Computed values

cubic HfMg4SiO8 (F-43m) was studied in DFT (PBEsol), where its Hill-averaged Poisson ratio equals 0.303, its longitudinal sound velocity vl (polycrystalline) equals 7.170 km/s, its transverse acoustic velocity vT in polycrystalline form equals 3.812 km/s and its elastic-constant Debye temperature TD equals 579.1 K.
Within WC, cubic BiGaMg (F-43m) is found to have a Hill-averaged Poisson ratio of 0.417.
cubic V3ZrC4 (Pm-3m) was studied in DFT (PBEsol), where its Hill-averaged Poisson ratio equals 0.221, its longitudinal sound velocity vl (polycrystalline) equals 9.386 km/s, its transverse acoustic velocity vT in polycrystalline form equals 5.616 km/s and its elastic-constant Debye temperature TD equals 865.1 K.
orthorhombic ZnCuAuAg (Pmmm) was studied in DFT (PBEsol), where its Hill-averaged Poisson ratio equals 0.386, its longitudinal sound velocity vl (polycrystalline) equals 3.924 km/s, its transverse acoustic velocity vT in polycrystalline form equals 1.692 km/s and its elastic-constant Debye temperature TD equals 232.7 K.
Within DFT (PBEsol), cubic YBa2AsO6 (Fm-3m) is found to have a Hill-averaged Poisson ratio of 0.252, a longitudinal sound velocity vl (polycrystalline) of 6.465 km/s, a transverse acoustic velocity vT in polycrystalline form of 3.722 km/s and an elastic-constant Debye temperature TD of 513.9 K.
MnFe3 (Pm-3n) was studied in MEAM (force field), where its Hill-averaged Poisson ratio equals 0.275, its longitudinal sound velocity vl (polycrystalline) equals 5.762 km/s, its transverse acoustic velocity vT in polycrystalline form equals 3.208 km/s and its elastic-constant Debye temperature TD equals 462.6 K.
Within DFT (PBEsol), Pb4GeSn3 (P-43m) is found to have a Hill-averaged Poisson ratio of 0.335, a longitudinal sound velocity vl (polycrystalline) of 2.736 km/s, a transverse acoustic velocity vT in polycrystalline form of 1.362 km/s and an elastic-constant Debye temperature TD of 137.3 K.
Within DFT (PBEsol), cubic AgAuZr6 (Pm-3) is found to have a Hill-averaged Poisson ratio of 0.315, a longitudinal sound velocity vl (polycrystalline) of 4.668 km/s, a transverse acoustic velocity vT in polycrystalline form of 2.428 km/s and an elastic-constant Debye temperature TD of 296.1 K.
Within DFT (PBEsol), A15 Nb3Te is found to have a Hill-averaged Poisson ratio of 0.279, a longitudinal sound velocity vl (polycrystalline) of 5.763 km/s, a transverse acoustic velocity vT in polycrystalline form of 3.190 km/s and an elastic-constant Debye temperature TD of 405.1 K.
Within DFT (PBEsol), antiperovskite SnSr3O (Pm-3m) is found to have a Hill-averaged Poisson ratio of 0.185, a longitudinal sound velocity vl (polycrystalline) of 4.492 km/s, a transverse acoustic velocity vT in polycrystalline form of 2.793 km/s and an elastic-constant Debye temperature TD of 307.4 K.
cubic Pd7Y (Fm-3m) was studied in hybrid DFT (HSE06), where its Hill-averaged Poisson ratio equals 0.388, its longitudinal sound velocity vl (polycrystalline) equals 4.239 km/s, its transverse acoustic velocity vT in polycrystalline form equals 1.811 km/s and its elastic-constant Debye temperature TD equals 241.7 K.
Within DFT (PBEsol), orthorhombic Pt2Nb (Cmcm) is found to have a Hill-averaged Poisson ratio of 0.316, a longitudinal sound velocity vl (polycrystalline) of 4.846 km/s, a transverse acoustic velocity vT in polycrystalline form of 2.512 km/s and an elastic-constant Debye temperature TD of 334.4 K.
Within DFT (r2SCAN), Cr7Ge (Pm-3) is found to have a Hill-averaged Poisson ratio of 0.303, a longitudinal sound velocity vl (polycrystalline) of 7.293 km/s, a transverse acoustic velocity vT in polycrystalline form of 3.876 km/s and an elastic-constant Debye temperature TD of 568.7 K.
cubic LuBa2PO6 (Fm-3m) was studied in DFT (PBEsol), where its Hill-averaged Poisson ratio equals 0.248, its longitudinal sound velocity vl (polycrystalline) equals 6.321 km/s, its transverse acoustic velocity vT in polycrystalline form equals 3.656 km/s and its elastic-constant Debye temperature TD equals 521.4 K.
orthorhombic CrHf2N (Immm) was studied in DFT (PBEsol), where its Hill-averaged Poisson ratio equals 0.299, its longitudinal sound velocity vl (polycrystalline) equals 4.951 km/s, its transverse acoustic velocity vT in polycrystalline form equals 2.650 km/s and its elastic-constant Debye temperature TD equals 359.0 K.
Within hybrid DFT (HSE06), cubic ordered Rb0.75K0.25H (Pm-3m) is found to have a Hill-averaged Poisson ratio of 0.200, a longitudinal sound velocity vl (polycrystalline) of 3.242 km/s, a transverse acoustic velocity vT in polycrystalline form of 1.984 km/s and an elastic-constant Debye temperature TD of 219.4 K.